{"formula": "In5Al2GaN8", "sg": "Cm", "xc": "LDA", "remark": "doubtful: it includes the strain energy of another functional's geometry", "mixing energy relative to In5Al3N8 and In5Ga3N8 in the Cm structure [meV/atom]": 0.501}
{"formula": "In5AlGa2N8", "sg": "Cm", "xc": "LDA", "remark": "doubtful: it includes the strain energy of another functional's geometry", "mixing energy relative to In5Al3N8 and In5Ga3N8 in the Cm structure [meV/atom]": 1.584}